monoclinic SrSbO₃ [C2/m, #12] by DFT (PBEsol) (remark: doubtful) => hole conductivity effective mass (directional harmonic mean) 0.838 m_0